Computed values

Within r2SCAN+rVV10, salesite (CuIO4H) is found to have a stiffness matrix element C11 of 71.2 GPa, a stiffness matrix element C12 of 28.1 GPa, a stiffness matrix element C13 of 26.9 GPa, a stiffness matrix element C22 of 107 GPa, a stiffness matrix element C23 of 24.3 GPa and a stiffness matrix element C33 of 31.6 GPa. Within r2SCAN+rVV10, monoclinic Cs3BAs2 [C2/c] is found to have a magnitude of CQ(As) of 22.9 MHz and a highest zero-field quadrupole resonance frequency of the As nuclei of 12.0 MHz.